* CoFe2Pt in Pmmm, #47, in the unit cell of Fe2CoNi: PBE density of electronic states g(E) within roughly 0.2 eV on either side of the Fermi level 1.407 states/eV per atom, Fermi-surface average of vF 2.433 10⁵ m/s, spin polarization near the Fermi level 41.02 %, maximum spin magnetic moment on a single atom 2.034 μB